Simulation summary

SiH3Cl* dissociation into SiH2Cl* and H* on Si-terminated TaSi2(10-12) with 6.5 preadsorbed I atoms per nm², slab area 1.53 × 10⁻¹⁴ cm² per cell by harmonic transition-state theory on RPBE//rev-vdW-DF2 (remark: the barrier may be far too high, as the path may not begin at the reactant's lowest pose; the surface itself rearranges; the layer rearranges into a higher form than its reference, and a lower one may exist; the search may have missed a lower arrangement of the layer; getting through the layer probably has a higher barrier) => log₁₀ of the reaction probability per gas-surface collision at 300 °C, without blocking by the layer -21.1
CH3CH(CH3)OH* → CH3CH(CH3)O* + H* step on an Ir(111) slab with 2.5 Me-amd per nm² already adsorbed, 1.61 nm² cell, Me-amd: N,N'-dimethylacetamidinate by harmonic transition-state theory on optB88-vdW//rev-vdW-DF2 (remark: the same calculation in rev-vdW-DF2 missed its lab check on clean surfaces' barriers; any barrier to entering the layer is left out; may be too fast, as any rise to the separated fragments isn't counted) => log₁₀ of the reaction probability per gas-surface collision at 300 °C, without blocking by the layer -1.9
reaction Cu(P(CH3)3)(acac)* → Cu(acac)* + P(CH3)3* on Al-terminated θ-CuAl2(001) precovered with 16.4 H per nm², 1.83 nm² cell, acac: acetylacetonate by harmonic transition-state theory on optB88-vdW//rev-vdW-DF2 (remark: the same calculation in rev-vdW-DF2 missed its lab check on clean surfaces' barriers; the saddle has no imaginary mode on a rigid slab; the surface itself rearranges; the layer rearranges into a higher form than its reference, and a lower one may exist; may include a further rebuilding of the surface; may be too fast, as any rise to the separated fragments isn't counted) => log₁₀ of the reaction probability per gas-surface collision at 300 °C, without blocking by the layer 0.0
N(CH3)2 elimination from surface-bound Mo(N(CH3)2)4, giving adsorbed Mo(N(CH3)2)3 and adsorbed N(CH3)2, on Mo(321) with 5.4 Si atoms/nm² preadsorbed, slab area 1.67 × 10⁻¹⁴ cm² per cell by harmonic transition-state theory on RPBE//rev-vdW-DF2 (remark: the barrier may be too high, as the path starts above the reactants' lowest state; only an estimate, as no saddle converged; may be too fast, as any rise to the separated fragments isn't counted) => log10 of the reactive sticking probability at 300 °C -16.2
reaction Rh(CH2CHCHCH2)(Cp)* → Rh(CH2CHCCH2)(Cp)* + H* on Rh(111) precovered with 7.6 CO per nm², slab area 1.57 × 10⁻¹⁴ cm² per cell by harmonic transition-state theory on optB88-vdW//rev-vdW-DF2 (remark: the same calculation in rev-vdW-DF2 missed its lab check on clean surfaces' barriers; may be too fast, as any rise to the separated fragments isn't counted) => log₁₀ of the reaction probability per gas-surface collision at 300 °C, without blocking by the layer 0.0
NbBr5* dissociation into NbBr4* and Br* on Si-terminated NbSi2(10-12) with 9.8 preadsorbed H atoms per nm², slab area 1.53 × 10⁻¹⁴ cm² per cell by harmonic transition-state theory on RPBE//rev-vdW-DF2 (remark: the surface itself rearranges; the layer rearranges into a higher form than its reference, and a lower one may exist; may be too fast, as any rise to the separated fragments isn't counted) => log₁₀ of the reaction probability per gas-surface collision at 300 °C, without blocking by the layer -10.8
the reaction Ru(CH2CHCHCH2)(PhEt)* → Ru(CH2CHCCH2)(PhEt)* + H* on Ru(10-15) precovered with 5.9 CO per nm², 1.69 nm² cell, PhEt: ethylbenzene by harmonic transition-state theory on rev-vdW-DF2 (remark: this method missed its lab check on clean surfaces' barriers; any barrier to entering the layer is left out; may be too fast, as any rise to the separated fragments isn't counted) => log₁₀ of the reaction probability per gas-surface collision at 300 °C, without blocking by the layer 0.0
reaction Co(acac)2* → Co(acac)* + acac* on Si-terminated CoSi2(111) precovered with 2.7 acac per nm², 1.49 nm² cell, acac: acetylacetonate by harmonic transition-state theory on rev-vdW-DF2 (remark: this method missed its lab check on clean surfaces' barriers; the barrier may be far too high, as the path may not begin at the reactant's lowest pose; the layer rearranges into a higher form than its reference, and a lower one may exist; the search may have missed a lower arrangement of the layer; may be too fast, as any rise to the separated fragments isn't counted) => log₁₀ of the reaction probability per gas-surface collision at 300 °C, without blocking by the layer -14.8
the reaction Sc(Me-amd)Cp2* → Sc(CH3NC(CH3)NCH2)Cp2* + H* on Al/Sc-terminated Al3Sc(111) precovered with 3.4 C2H5 per nm², 2.03 nm² cell, Me-amd: N,N'-dimethylacetamidinate by harmonic transition-state theory on RPBE//rev-vdW-DF2 (remark: may be too fast, as any rise to the separated fragments isn't counted) => log₁₀ of the reaction probability per gas-surface collision at 300 °C, without blocking by the layer -25.5
the reaction Ni(Me-amd)2* → Ni(Me-amd)* + Me-amd* on Al/Ni-terminated NiAl(110) precovered with 2.4 Me-amd per nm², 1.64 nm² cell, Me-amd: N,N'-dimethylacetamidinate by harmonic transition-state theory on r2SCAN+rVV10//rev-vdW-DF2 (remark: the same calculation in rev-vdW-DF2 missed its lab check on clean surfaces' barriers; the barrier may be far too high, as the path may not begin at the reactant's lowest pose; the saddle has no imaginary mode on a rigid slab; any barrier to entering the layer is left out; may be too fast, as any rise to the separated fragments isn't counted) => log₁₀ of the reaction probability per gas-surface collision at 300 °C, without blocking by the layer 0.0
SiH2I2* → SiH2I* + I* on the Si-terminated C54 TiSi2(111) surface with 5.9 I/nm² preadsorbed, slab area 1.36 × 10⁻¹⁴ cm² per cell by harmonic transition-state theory on RPBE//rev-vdW-DF2 (remark: the layer has a lower arrangement that the search missed; the surface itself rearranges) => log₁₀ of the reaction probability per gas-surface collision at 300 °C, without blocking by the layer -28.2
the reaction IrF6* → IrF5* + F* on Al/Ir-terminated IrAl(110) precovered with 7.8 H per nm², 1.02 nm² cell by harmonic transition-state theory on rev-vdW-DF2 (remark: this method missed its lab check on clean surfaces' barriers; the layer rearranges into a higher form than its reference, and a lower one may exist; may be too fast, as any rise to the separated fragments isn't counted) => log₁₀ of the reaction probability per gas-surface collision at 300 °C, without blocking by the layer 0.0
reaction Mo(PF3)6* → Mo(PF3)5* + PF3* on Si-terminated tetragonal MoSi2(112) precovered with 1.8 PF3 per nm², slab area 1.65 × 10⁻¹⁴ cm² per cell by harmonic transition-state theory on r2SCAN+rVV10//rev-vdW-DF2 (remark: the same calculation in rev-vdW-DF2 missed its lab check on clean surfaces' barriers; counts from the reactant's rearranged layer; may be too fast, as any rise to the separated fragments isn't counted) => log₁₀ of the reaction probability per gas-surface collision at 300 °C, without blocking by the layer -9.5